Computed values

py-sc-fermi, on r²SCAN's energies with HSE06's band edges gives pyrochlore Lu2Sn2O7 (put: donor, on: anion, density: saturated, kelvin: 300, level: hse06-edges, depth: 0.03) (remark: with a chosen level of 0.03 eV) a log₁₀(ne/cm⁻³) at room temperature of 13.8, a log₁₀ ND (dissolved donors, cm⁻³) of 17.3 and an EC − EF at room temperature of 0.29 eV.